compound, case, functional, remark, "−E_ads, relative to the free atom (positive for stable adsorption) [eV]"
single Ti adatom supported on a WS2 monolayer sheet, adsorbed without reacting with the surface, r2SCAN+rVV10, this method missed its lab check, 1.86
isolated Ni adatom on H-passivated Si(111) with one H per top-layer Si atom, not restricted to non-reactive adsorption, r2SCAN+rVV10, "this method missed its lab check; an atom lies within the surface; it reacts with the surface, and a lower structure may well be missing", 3.97